DFT results

1L-WSSe (Se side down)/Au(110) interface
functional: r2SCAN+rVV10
work per unit area to rigidly separate the interface: 0.719 J m-2
interface distance d: 2.67 Å
work function Φ of the contact: 5.08 eV
vacuum-level shift ΔE_vac upon sheet adsorption: -0.159 eV